DFT results

Compound  Theory  Remark  Result
P/W(100) (single adatom)  RPBE  the same calculation in r2SCAN+rVV10 missed its lab check on barriers  lowest hopping diffusion barrier 1.672 eV; hopping diffusion barrier along the second easiest direction 1.672 eV
Ir/Pt(100) (single adatom)  r2SCAN+rVV10  this method missed its lab check on barriers; functionals disagree on its spin  lowest hopping diffusion barrier 1.440 eV; exchange diffusion barrier with a surface atom 0.187 eV
Re/Au(100) (single adatom)  PBEsol  the same calculation in r2SCAN+rVV10 missed its lab check on barriers; the adatom is metastable, as it's lower once it enters or rearranges the surface; it may sink or react before it hops  lowest hopping diffusion barrier 1.405 eV; exchange diffusion barrier with a surface atom 0.062 eV
single Co adatom on the Ta(110) surface alloy with 25 at.% Ni in the outermost layer  r2SCAN+rVV10  not checked against measurements; the adatom is metastable, as it's lower once it enters or rearranges the surface; it may sink or react before it hops; the adatom is partly embedded, or the surface buckles under it; functionals disagree on its spin; the slab's magnetism may be an artefact; the added element's arrangement is assumed  lowest hopping diffusion barrier 0.965 eV; exchange diffusion barrier with a surface atom 0.270 eV